[r2SCAN+rVV10] orthorhombic V₃B₄ (001) deposited on hexagonal Si₃N₄ (101̄0): shortest film–substrate distance = 1.98 angstrom, interfacial dipole shift = -1.46 eV